DFT results

Within rev-vdW-DF2, an ordered monolayer of the amine C18H39N (R-NH2 → RNH2*, R = octadecyl) on pristine (100) face of MgO (molecular coverage 3.79 nm⁻², 1 per periodic cell) (remark: not checked against measurements) is found to have a SAM formation energy per molecule vs the unfunctionalized surface and gas-phase precursor (negative if exothermic) of -2.08 eV and an area-normalised energy of reaction between the uncoated substrate and the vapour (negative when exothermic) of -7.9 eV/nm².

Within rev-vdW-DF2, an ordered monolayer of the alcohol C12H26O (R-OH → RO* + ½ H2, R = dodecyl) on bare Ag(111) substrate (molecular coverage 3.97 nm⁻², 2 per periodic cell) (remark: not checked against measurements) is found to have a SAM formation energy per molecule vs the unfunctionalized surface and gas-phase precursor (negative if exothermic) of -0.71 eV, an area-normalised energy of reaction between the uncoated substrate and the vapour (negative when exothermic) of -2.8 eV/nm² and a work function Φ of the uncoated substrate of 4.80 eV.

An ordered monolayer of the carboxylic acid C3H6O2 (R-COOH → RCOO* + H*, R = ethyl, H* on a surface anion) on pristine (10-10) face of GaN (molecular coverage 2.43 nm⁻², 2 per periodic cell) was studied in optB88-vdW on rev-vdW-DF2 geometries (remark: not checked against measurements), where its SAM formation energy per molecule vs the unfunctionalized surface and gas-phase precursor (negative if exothermic) equals -3.71 eV.

Within BEEF-vdW on rev-vdW-DF2 geometries, an ordered monolayer of the alkene C20H40 (Si-H* + R-CH=CH2 → Si-CH2CH2R*, R = octadecyl) on H-capped Si(110) (every first-layer Si bearing a single H) (molecular coverage 4.79 nm⁻², 2 per periodic cell) (remark: not checked against measurements) is found to have a SAM formation energy per molecule vs the unfunctionalized surface and gas-phase precursor (negative if exothermic) of -2.20 eV.

An ordered monolayer of the carboxylic acid C13H26O2 (R-COOH → RCOO* + ½ H2, R = dodecyl) on bare Ru(10-10) substrate (molecular coverage 4.36 nm⁻², 1 per periodic cell) was studied in rev-vdW-DF2 (remark: not checked against measurements), where its SAM formation energy per molecule vs the unfunctionalized surface and gas-phase precursor (negative if exothermic) equals -2.79 eV, its area-normalised energy of reaction between the uncoated substrate and the vapour (negative when exothermic) equals -12.2 eV/nm² and its work function Φ of the uncoated substrate equals 5.04 eV.

Within r2SCAN+rVV10 on rev-vdW-DF2 geometries, an ordered monolayer of the amine C8H19N (R-NH2 → RNH2*, R = octyl) on bare Au(111) substrate (molecular coverage 3.92 nm⁻², 2 per periodic cell) (remark: not checked against measurements; without the herringbone reconstruction; not every molecule is bonded to the surface) is found to have a SAM formation energy per molecule vs the unfunctionalized surface and gas-phase precursor (negative if exothermic) of -1.29 eV.

An ordered monolayer of the thiol C18H38S (R-SH → RS* + ½ H2, R = octadecyl) on bare Ta(110) substrate (molecular coverage 4.35 nm⁻², 1 per periodic cell) was studied in BEEF-vdW on rev-vdW-DF2 geometries (remark: not checked against measurements), where its SAM formation energy per molecule vs the unfunctionalized surface and gas-phase precursor (negative if exothermic) equals -3.74 eV and its work function Φ of the uncoated substrate equals 5.01 eV.

An ordered monolayer of the thiol C7H8S (R-SH → RS* + ½ H2, R = benzyl) on pristine (110) face of RuAl (molecular coverage 3.99 nm⁻², 2 per periodic cell) was studied in BEEF-vdW on rev-vdW-DF2 geometries (remark: not checked against measurements; r2SCAN+rVV10's magnetism here may be an artefact), where its SAM formation energy per molecule vs the unfunctionalized surface and gas-phase precursor (negative if exothermic) equals -2.08 eV and its work function Φ of the uncoated substrate equals 4.91 eV.

An ordered monolayer of the alkyne C8H6 (R-C≡CH → RCC* + ½ H2, R = phenyl) on pristine (100) face of TiN (molecular coverage 4.48 nm⁻², 2 per periodic cell) was studied in r2SCAN+rVV10 on rev-vdW-DF2 geometries (remark: not checked against measurements), where its SAM formation energy per molecule vs the unfunctionalized surface and gas-phase precursor (negative if exothermic) equals -0.87 eV and its work function Φ of the uncoated substrate equals 2.78 eV.

Within optB88-vdW on rev-vdW-DF2 geometries, an ordered monolayer of the alcohol C18H38O (R-OH → RO* + H*, R = octadecyl, H* on a surface anion) on clean wurtzite ZnO(10-10) (molecular coverage 2.98 nm⁻², 1 per periodic cell) (remark: not checked against measurements) is found to have a SAM formation energy per molecule vs the unfunctionalized surface and gas-phase precursor (negative if exothermic) of -3.46 eV.

Within rev-vdW-DF2, an ordered monolayer of the sulfonic acid C8H18O3S (R-SO3H → RSO3* + ½ H2, R = octyl) on pristine (110) face of NiAl (molecular coverage 3.46 nm⁻², 2 per periodic cell) (remark: not checked against measurements) is found to have a SAM formation energy per molecule vs the unfunctionalized surface and gas-phase precursor (negative if exothermic) of -2.43 eV, an area-normalised energy of reaction between the uncoated substrate and the vapour (negative when exothermic) of -8.4 eV/nm² and a work function Φ of the uncoated substrate of 4.91 eV.

An ordered monolayer of the silanetriol C11H27NO3Si (O-H* + R-Si(OH)3 → O-Si(OH)2R* + H2O, R = 11-aminoundecyl) on 4H-SiC(0001) with one OH on every top-layer Si atom (molecular coverage 4.07 nm⁻², 1 per periodic cell) was studied in r2SCAN+rVV10 on rev-vdW-DF2 geometries (remark: not checked against measurements; on the hexagonally stacked one of this polytype's two terraces; the silanes aren't cross-linked), where its SAM formation energy per molecule vs the unfunctionalized surface and gas-phase precursor (negative if exothermic) equals -1.42 eV.

Within rev-vdW-DF2, an ordered monolayer of the alkyne C12H5F17 (R-C≡CH → RCC* + ½ H2, R = 1H,1H,2H,2H-perfluorodecyl) on bare Ir(111) substrate (molecular coverage 3.14 nm⁻², 2 per periodic cell) (remark: not checked against measurements; a thicker slab probably binds a little more strongly) is found to have a SAM formation energy per molecule vs the unfunctionalized surface and gas-phase precursor (negative if exothermic) of -2.45 eV and an area-normalised energy of reaction between the uncoated substrate and the vapour (negative when exothermic) of -7.7 eV/nm².

An ordered monolayer of the carboxylic acid C7H6O2 (R-COOH → RCOO* + ½ H2, R = phenyl) on bare Pd(111) substrate (molecular coverage 4.36 nm⁻², 2 per periodic cell) was studied in rev-vdW-DF2 (remark: not checked against measurements; r2SCAN+rVV10's magnetism here may be an artefact), where its SAM formation energy per molecule vs the unfunctionalized surface and gas-phase precursor (negative if exothermic) equals -0.61 eV, its area-normalised energy of reaction between the uncoated substrate and the vapour (negative when exothermic) equals -2.7 eV/nm² and its work function Φ of the uncoated substrate equals 5.57 eV.

Within BEEF-vdW on rev-vdW-DF2 geometries, an ordered monolayer of the thiol C12H23F3S (R-SH → RS* + H*, R = 12,12,12-trifluorododecyl, H* on a surface anion) on adsorbate-free rutile-type SnO2(110) (molecular coverage 4.66 nm⁻², 2 per periodic cell) (remark: not checked against measurements; sensitive to the slab's thickness) is found to have a SAM formation energy per molecule vs the unfunctionalized surface and gas-phase precursor (negative if exothermic) of -1.44 eV.

An ordered monolayer of the sulfonic acid C4H10O3S (R-SO3H → RSO3* + ½ H2, R = butyl) on bare Al(111) substrate (molecular coverage 3.63 nm⁻², 1 per periodic cell) was studied in r2SCAN+rVV10 on rev-vdW-DF2 geometries (remark: not checked against measurements; a thicker slab binds a little more weakly), where its SAM formation energy per molecule vs the unfunctionalized surface and gas-phase precursor (negative if exothermic) equals -2.43 eV.